Computed values

LDA run on trigonal Hg2SSe (space group No. 156), -3% biaxial strain parallel to (0001), zero out-of-plane strain finished: strain energy = 22.45 meV/atom, mean in-plane normal stress in the tension-positive convention = -4.564 GPa